cubic double perovskite Sr₂CrReO₆
functional: PBEsol
remark: doubtful
DOS within ~0.2 eV of E_F: 0.514 states/eV per atom

InAlO₃ in R3c, under biaxial strain of +1% in the (112̄0) plane
functional: BLYP+D3
harmonic mean of the directional hole effective masses: 2.675 mₑ